r2SCAN+D3(BJ)-ATM run on In₄Al₇GeP₁₂ (#1), middle pair (remark: doubtful: the reference from which the result counts may be unsound) finished: E_int of the pair (< 0 for attraction) = -0.228 eV
DFT-PBEsol run on VMo (#227), (110) facet, 10.8 Å film finished: workfunction = 4.70 eV
DFT-r2SCAN run on WNi₄ (#87), Mo substitutional on W, 16.7% Mo finished: density of states N(E) averaged over approximately EF ± 0.4 eV = 0.976 states/eV per atom
DFT-PBEsol run on PtNi2Ag3O6 (C2/m), (010) surface, 9.0 Å film finished: surface formation energy = 0.94 J/m2
rVV10 run on LaSc₂Rh₉ (#12) finished: density of states N(E) averaged over approximately EF ± 0.4 eV = 1.020 states/eV per atom
DFT-r2SCAN run on NaBe₄As₃ (#123), neutral H interstitial, 64-atom cell finished: maximum host-atom displacement Δr_max = 0.037 Å
vdW-DF-cx run on Sc₂ZrIn (#139), (100) facet, 8.8 Å film finished: density of states N(E) averaged over approximately EF ± 0.2 eV = 1.801 states/eV per atom
DFT-PBEsol run on Zr3Pt3ZnAl2 (Amm2), (010) surface, 12.2 Å film finished: workfunction = 4.07 eV
DFT-HSE06 run on ScAgSn (#186), (101̄0) facet, 15.8 Å film finished: computed Eg = 0.00 eV
DFT-r2SCAN run on Na₂MoF₆ (#162), neutral Na self-interstitial, 27-atom cell finished: total spin magnetic moment of the cell = 7 μ_B, maximum local spin moment = 1.490 μ_B
DFT-PBEsol run on InFe₃Ir₄O₁₄ (#166) (remark: not the ground state) finished: volume per atom = 10.6 Å3/atom
DFT-PBEsol run on Cr2NbMoN4 (P3m1), (11-20) surface, 5.6 Å film (remark: doubtful) finished: net magnetic moment μ = 0.12 μB/atom